DFT results

hexagonal BN, Sn incorporated on the B sublattice
functional: hybrid DFT (HSE06)
remark: the host's gap may be too narrow; this method missed its lab check
transition level ε(+/0) measured from the VBM: 2.45 eV
transition level ε(+/0) measured down from the CBM: 3.06 eV
transition level ε(0/-) measured from the VBM: 2.81 eV
transition level ε(0/-) measured down from the CBM: 2.70 eV

GaN, Rh interstitial, net spin 1 μB at charge 0 and 0 μB at charge -1, in a metastable form at charge 0
functional: HISS
remark: this method missed its lab check
transition level ε(0/-) measured from the VBM: 3.04 eV
transition level ε(0/-) measured down from the CBM: 1.02 eV

monoclinic HfO2, As incorporated on the Hf sublattice, net spin 0 μB at charge +1 and 1 μB at charge 0
functional: HISS
remark: one charge is never the lowest (negative U); this method missed its lab check
transition level ε(+/0) measured from the VBM: 3.44 eV
transition level ε(+/0) measured down from the CBM: 3.13 eV

β-Si3N4 in #176, Os incorporated on the Si sublattice, net spin 2 μB at charge -4 and 1 μB at charge -5, in a metastable form at charge -5
functional: DFT (r2SCAN)
remark: one charge is never the lowest (negative U); the spin is unsure; an unsure charge correction; this method missed its lab check
transition level ε(4-/5-) measured from the VBM: 4.62 eV
transition level ε(4-/5-) measured down from the CBM: 0.37 eV

Si, Se at a substitutional site, in its lowest form at each charge
functional: DD-r2SCAN
transition level ε(2+/+) measured from the VBM: 0.43 eV
pressure coefficient of ε(+2/+1) − E_V: -1 meV/GPa
linear pressure coefficient of E_CBM − ε(+2/+1): -16 meV/GPa
observed: Si (Fd-3m): defect level below the conduction band 0.3 eV (for Se, double donor, D0 to D+, DLTS)

Sb adatom on free-standing monolayer 2H-WS2
functional: r2SCAN+rVV10 + SOC
remark: such values missed their lab check
transition level ε(+/0) measured from the VBM: 0.20 eV
transition level ε(+/0) measured down from the CBM: 1.51 eV
vacuum-referenced (+1/0) charge transition level: -5.52 eV
transition level ε(0/-) measured from the VBM: 1.93 eV
transition level ε(0/-) measured down from the CBM: -0.22 eV
vacuum-referenced (0/-1) charge transition level: -3.79 eV

Ge on Ga's site in free-standing monolayer GaSe
functional: r2SCAN+rVV10
remark: such values missed their lab check
transition level ε(+/0) measured from the VBM: 1.55 eV
transition level ε(+/0) measured down from the CBM: 1.04 eV
vacuum-referenced (+1/0) charge transition level: -4.53 eV
transition level ε(0/-) measured from the VBM: 2.02 eV
transition level ε(0/-) measured down from the CBM: 0.57 eV
vacuum-referenced (0/-1) charge transition level: -4.07 eV

As2Se3 in #12, Hf incorporated on the As sublattice, on the 4i site with 6 Se neighbours at a mean 2.68 Å
functional: r2SCAN+rVV10 with HSE06 band edges
remark: spin-orbit coupling matters here, and is left out; less sure for a partly filled d or f shell; this method missed its lab check
transition level ε(+/-) measured from the VBM: 0.80 eV
transition level ε(+/-) measured down from the CBM: 0.26 eV

nitrogen incorporated in place of oxygen in an amorphous In-Zn-O network (In-to-Zn ratio of 2 to 1), at an O site originally bonded to In at 2.04 Å, In at 2.05 Å, In at 2.11 Å
functional: hybrid DFT (HSE06)
remark: a learned potential made the glass; not checked against measurements, and a related check on crystals missed; one site in one model; includes a lasting rearrangement of the glass
transition level ε(+/-) measured from the VBM: 1.32 eV

YAG (Y3Al5O12) in Ia-3d, interstitial Ta
functional: r2SCAN with HSE06 band edges
remark: a lower state may be missing; spin-orbit coupling matters here, and is left out; less sure for a partly filled d or f shell; the host's gap may be too narrow
transition level ε(2+/+) measured from the VBM: 5.08 eV
transition level ε(2+/+) measured down from the CBM: 1.18 eV
transition level ε(+/-) measured from the VBM: 5.64 eV
transition level ε(+/-) measured down from the CBM: 0.61 eV

C in #227, complex formed by the H interstitial and a vacancy, in its lowest form at each charge
functional: DFT (r2SCAN)
transition level ε(0/-) measured from the VBM: 1.90 eV
pressure coefficient of ε(0/-1) − E_V: -2 meV/GPa
linear pressure coefficient of E_CBM − ε(0/-1): 7 meV/GPa

Ge, complex formed by a vacancy and Sb at a substitutional site, net spin 1 μB at charge 0 and 2 μB at charge -1
functional: hybrid DFT (HSE06)
remark: the spin is unsure; depends on the cell's size
transition level ε(0/-) measured from the VBM: 0.18 eV
transition level ε(0/-) measured down from the CBM: 0.61 eV

ordered Ga0.125Al0.875N in #8, Ru interstitial, an ordered alloy
functional: DD-RSH-CAM
remark: a lower state may be missing; less sure for a partly filled d or f shell; this method missed its lab check
transition level ε(3+/2+) measured from the VBM: 1.04 eV
transition level ε(3+/2+) measured down from the CBM: 4.95 eV
transition level ε(2+/+) measured from the VBM: 3.85 eV
transition level ε(2+/+) measured down from the CBM: 2.14 eV
transition level ε(-/2-) measured from the VBM: 5.45 eV
transition level ε(-/2-) measured down from the CBM: 0.54 eV

single Re-for-W substitution in a freestanding 2H-WSe2 monolayer strained in plane to ε_xx = ε_yy = +2%
functional: r2SCAN+rVV10
remark: such values missed their lab check
transition level ε(+/0) measured from the VBM: 0.91 eV
transition level ε(+/0) measured down from the CBM: 0.54 eV
vacuum-referenced (+1/0) charge transition level: -4.53 eV
transition level ε(0/-) measured from the VBM: 1.70 eV
transition level ε(0/-) measured down from the CBM: -0.25 eV
vacuum-referenced (0/-1) charge transition level: -3.74 eV

ordered Hf0.5Zr0.5O2 in #65, Ta interstitial
functional: DD-RSH-CAM
remark: a lower state may be missing; spin-orbit coupling matters here, and is left out; less sure for a partly filled d or f shell; an unsure finite-size correction; a charge may not be stable; this method missed its lab check
transition level ε(5+/4+) measured from the VBM: 4.05 eV
transition level ε(5+/4+) measured down from the CBM: 2.40 eV

wurtzite CdS in #186, N interstitial
functional: hybrid DFT (HSE06)
remark: a lower state may be missing; this method missed its lab check
transition level ε(+/0) measured from the VBM: 1.36 eV
transition level ε(+/0) measured down from the CBM: 0.87 eV
transition level ε(0/-) measured from the VBM: 2.11 eV
transition level ε(0/-) measured down from the CBM: 0.12 eV

AlN, Mo incorporated on the Al sublattice, in its lowest form at each charge
functional: DFT (r2SCAN)
remark: the spin is unsure; not checked against measurements
transition level ε(0/-) measured from the VBM: 3.78 eV
pressure coefficient of ε(0/-1) − E_V: 23 meV/GPa
linear pressure coefficient of E_CBM − ε(0/-1): 19 meV/GPa

an extra Ni atom in organosilicate glass (SiCOH) with two methyl groups to three Si, mean over cells' lowest sites
functional: HSE06 on r2SCAN geometries
remark: not checked against measurements; the glass is a bond-switching model
transition level ε(2+/+) measured from the VBM: 1.72 eV
transition level ε(+/0) measured from the VBM: 4.62 eV
transition level ε(0/-) measured from the VBM: 5.47 eV

4H-SiC in #186, Pb incorporated on the C sublattice, on the 2b site with 4 Si neighbours at a mean 1.88 Å
functional: hybrid DFT (HSE06)
remark: spin-orbit coupling matters here, and is left out; the host's gap may be too narrow
transition level ε(2+/+) measured from the VBM: 0.61 eV
transition level ε(2+/+) measured down from the CBM: 2.53 eV
transition level ε(+/0) measured from the VBM: 1.07 eV
transition level ε(+/0) measured down from the CBM: 2.07 eV

zinc-blende Si0.5Ge0.5 in #216, complex formed by a vacant Si site and a vacant Si site, an ordered alloy, net spin 1 μB at charge +1 and 0 μB at charge 0
functional: DFT (r2SCAN)
remark: the same atoms are lower as another defect; it has rearranged away from the named sites; the spin is unsure; may be a broken-symmetry spin state; one charge would lose its carrier to a band; this method missed its lab check
transition level ε(+/0) measured from the VBM: -0.05 eV
transition level ε(+/0) measured down from the CBM: 0.83 eV

rhombohedral MoS2, Co interstitial
functional: G0W0@r2SCAN + r2SCAN+rVV10 relaxation energies
remark: a lower state may be missing; less sure for a partly filled d or f shell; a charge may not be stable; not converged with the cell's size; not checked against measurements
transition level ε(0/-) measured from the VBM: 0.83 eV

extra In atom in methyl-doped organosilicate glass (SiCOH) at one CH3 to three Si, mean over cells' lowest sites
functional: r2SCAN+rVV10 on r2SCAN geometries
remark: not checked against measurements; the glass is a bond-switching model; inside a band
transition level ε(2+/+) measured from the VBM: -0.27 eV

free-standing 2H-phase MoTe2 monolayer with one Te atom replaced by O2
functional: r2SCAN+rVV10 + SOC
remark: such values missed their lab check
transition level ε(+/0) measured from the VBM: -0.27 eV
transition level ε(+/0) measured down from the CBM: 1.31 eV
vacuum-referenced (+1/0) charge transition level: -5.22 eV
transition level ε(0/-) measured from the VBM: 1.13 eV
transition level ε(0/-) measured down from the CBM: -0.09 eV
vacuum-referenced (0/-1) charge transition level: -3.82 eV

monolayer puckered GeS (free-standing) containing O_S
functional: r2SCAN+rVV10
remark: the carrier is lower when delocalised; the same atoms are lower as another defect; such values missed their lab check
transition level ε(2+/0) measured from the VBM: -1.10 eV
transition level ε(2+/0) measured down from the CBM: 3.08 eV
vacuum-referenced (+2/0) charge transition level: -6.44 eV